Calculated properties

Task: estimate the r2SCAN result for substitutional La on the C site in 3C-SiC (F-43m) (q = +3, La displaced from the lattice site after relaxation).
Answer: d(La–Si) for the 2 closest Si neighboring La or its starting site 2.50 angstrom, spring constant for stretching between lanthanum and each of the 2 closest silicon atoms adjacent to it or to its initial position 13.5 eV/Å², d(La–C) for the 4 closest C neighboring La or its starting site 2.60 angstrom, spring constant for stretching between lanthanum and each of the 4 closest carbon atoms adjacent to it or to its initial position 3.7 eV/Å², La–Si distance (3rd to 4th nearest Si among the neighbors of La and of its initial site) 2.81 angstrom and longitudinal spring constant between lanthanum and its 3rd through 4th nearest silicon atoms among the neighbors of its relaxed and initial positions 7.3 eV/Å²